With r2SCAN meta-GGA, we obtain for tetragonal AgSe₂Y [No. 113] a bulk elastic modulus of 59 GPa.
With r2SCAN meta-GGA, we obtain for rhombohedral C₂KO₆Sc [No. 167] a bulk elastic modulus of 52 GPa.
Calculations on monoclinic GeO₅SrZr [No. 15] with r2SCAN meta-GGA yield a bulk elastic modulus of 107 GPa.
Calculations on Ni16Si7PoO32 [P-43m] with r2SCAN+U yield a bulk elastic modulus of 210 GPa.
With r2SCAN+rVV10, we obtain for cubic CaCdO₂ [No. 227] a bulk elastic modulus of 136 GPa.
Calculations on W7Tc5Zn2Si22 [Cmmm] with DFT (PBEsol) yield a bulk elastic modulus of 228 GPa.
Calculations on triclinic CrMn₁₁NP₂₃ [No. 1] with r2SCAN meta-GGA yield a bulk elastic modulus of 123 GPa.
With r2SCAN meta-GGA, we obtain for Al3Cr4TiO12 [R-3] a bulk elastic modulus of 235 GPa.
Calculations on cubic Cd₂O₇Pt₂ [No. 227] with r2SCAN meta-GGA yield a bulk elastic modulus of 184 GPa.
With r2SCAN meta-GGA, we obtain for AgPaO3 [Pnma] a bulk elastic modulus of 110 GPa.
Calculations on monoclinic BaCl₂In₂O₆Sr₃ [No. 4] with r2SCAN+rVV10 yield a bulk elastic modulus of 83 GPa.
Calculations on trigonal B₆CeIn₅O₁₈ [No. 147] with r2SCAN meta-GGA yield a bulk elastic modulus of 165 GPa.
With r2SCAN meta-GGA, we obtain for cubic Bi₅La₃O₁₂ [No. 217] a bulk elastic modulus of 55 GPa.
With r2SCAN meta-GGA, we obtain for monoclinic B₄C₂N₃Na [No. 15] a bulk elastic modulus of 104 GPa.
Calculations on ZnGa4As4Te [I-4] with r2SCAN meta-GGA yield a bulk elastic modulus of 65 GPa.
With r2SCAN meta-GGA, we obtain for monoclinic NiRu₃Sb₈ [No. 10] a bulk elastic modulus of 114 GPa.